First-principles data

[r²SCAN] Li2PdSi (space group P42/mmc), (113) surface: surface energy = 0.88 J/m²
[r²SCAN] MgBeMn2Al4Mo3O16 (space group P3m1), (01-11) surface: surface energy = 1.41 J/m²
[PBEsol] (10-11)-oriented hexagonal OsB surface: surface energy = 3.63 J/m²
[PBEsol] (101)-oriented NbV3O surface (space group P4/mmm) (remark: perhaps lowered by a distortion): surface energy = 2.98 J/m²
[r²SCAN+rVV10] (100)-oriented SbAsSe3 surface (space group C2): surface energy = 0.17 J/m²
[r²SCAN] Cs2LuGaO4 (space group Cc), (001) surface (remark: may be polar): surface energy = 0.71 J/m²
[r²SCAN+rVV10] TlVCl6 (space group C2/c), (21-1) surface: surface energy = 0.22 J/m²
[r²SCAN] (121)-oriented YbW4C4 surface (space group I4/m): surface energy = 2.10 J/m²
[r²SCAN] (111)-oriented KBaBiNbO6 surface (space group F-43m): surface energy = 0.46 J/m²
[r²SCAN] (103)-oriented VW2Si6 surface (space group I4/mmm): surface energy = 2.35 J/m²
[r²SCAN] (100)-oriented In4B9Se9 surface (space group P-1): surface energy = 0.08 J/m²
[r²SCAN+rVV10] (-111)-oriented Rb4Te3S3 surface (space group P1): surface energy = 0.28 J/m²
[r²SCAN] (110)-oriented Zr5Cu4 surface (space group I4/mmm): surface energy = 1.72 J/m²
[r²SCAN] ScMgRhSn (space group F-43m), (100) surface: surface energy = 0.95 J/m²
[r²SCAN] SiC (space group Pnnm), (031) surface: surface energy = 2.68 J/m² [experimental value: SiC (hexagonal, P63mc): mean surface energy = 3 J/m²]
[r²SCAN] Ag2PdO3 (space group R32), (01-18) surface: surface energy = 0.77 J/m²
[r²SCAN] (101)-oriented Ga8Sn2O15 surface (space group C2/c) (remark: perhaps lowered by a distortion): surface energy = 0.19 J/m²
[r²SCAN] (011)-oriented Rb2Au3 surface (space group Immm): surface energy = 0.35 J/m²
[r²SCAN] (310)-oriented W3Mo surface (space group Pm-3n): surface energy = 3.57 J/m²
[r²SCAN] PbMgS2 (space group R-3m), (0001) surface: surface energy = 0.38 J/m²
[r²SCAN] (20-23)-oriented Ti4SiN3 surface (space group P63/mmc): surface energy = 2.02 J/m²
[r²SCAN] (01-15)-oriented Mn2Co4AlSi surface (space group R-3m): surface energy = 2.63 J/m²
[r²SCAN] (010)-oriented Lu4Sb3Se surface (space group Cmmm): surface energy = 0.61 J/m²
[r²SCAN] (0001)-oriented HoMn6Ge6 surface (space group P6/mmm): surface energy = 1.61 J/m²